Compound  Space group  Method  Energy spacing of the two uppermost valence bands [eV]
Zr$_{2}$ON$_{2}$  P1, no. 1  r2SCAN meta-GGA  0.13
KCO$_{2}$N$_{6}$  P-1, no. 2  r2SCAN meta-GGA  0.35
LiAg2InCl6  R3  r2SCAN meta-GGA  0.00
RaSnF4  P4/nmm  r2SCAN+rVV10  0.00
CsRbZrCl$_{6}$  P-31c, no. 163  r2SCAN+rVV10  0.00
CsRbCdH$_{4}$  Cmcm, no. 63  r2SCAN meta-GGA  0.08
Cs2TiI5Br  I4mm  r2SCAN+rVV10  0.00
RbBaTaS$_{4}$  Pnma, no. 62  r2SCAN+rVV10  0.00